Computed values

crystal; symmetry; case; theory; remark; result
InCrS3; Cmc2_1, No. 36; 2D form, 1 layer; PBEsol+SOC; -; "largest single-site spin moment (m_max) 2.902 μB; highest atom-resolved orbital moment m_L in absolute value 0.022 μB"
Cu3Nb2O8; P-1, No. 2; Au_Cu (site 1 of 2), 1 in 6; PBEsol; not the ground state; largest single-site spin moment (m_max) 0.577 μB
RbGeVCl6; P312; (11-20) surface, 9.8 Å film; PBEsol; -; largest single-site spin moment (m_max) 1.960 μB
PuBr3-type NdBr3; -; 2D form, 2 layers; LDA; -; largest single-site spin moment (m_max) 3.390 μB